Within DFT-r2SCAN, H interstitial in amorphous In-Zn-O (In:Zn = 1:1) (Zn–H–Zn bridge in charge state 0, bonds of 1.82 and 1.82 Å, min. H···O separation 2.35 Å) (remark: a learned potential made the glass) is found to have a Bader charge of H of -0.21 e.
Within DFT-r2SCAN, cleavage through a sheet of interstitial H in the (111) plane of Cu (space group Fm-3m) (4.52 H per nm² or 1 per 4 primitive cells of the plane, neutral cell, cut between atomic planes 2.06 Å apart, with H in the crystal before cleaving) is found to have a Bader charge on H of -0.27 e, a d_min(H-Cu) of 1.826 angstrom and an elongation along the sheet normal of 0.08 angstrom.